Simulation summary

Within optPBE-vdW, cobalt aluminum antimonide (CoAlSb) (space group F$\bar{4}$3m) is found to have a lowest optical phonon at the zone centre (negative if imaginary) of 204.1 cm⁻¹.
Ga$_{4}$BAs$_{5}$ (space group R3m) (-1% uniaxial strain along [11-20]) was studied in r2SCAN, where its lowest optical phonon at the zone centre (negative if imaginary) equals 48.69 cm⁻¹.
Al4P3As (space group R3m) (at 8 GPa) was studied in r2SCAN, where its lowest optical phonon at the zone centre (negative if imaginary) equals 68.26 cm⁻¹, its mean lattice thermal conductivity at 300 K equals 54.27 W/(m K), its lattice thermal conductivity across the c axis at 300 K equals 63.68 W/(m K) and its mean lattice thermal conductivity at 300 K with a single isotope of each element equals 54.27 W/(m K).
In$_{2}$BAlAs$_{4}$ (space group R3m) was studied in PBEsol, where its lowest optical phonon at the zone centre (negative if imaginary) equals 37.08 cm⁻¹.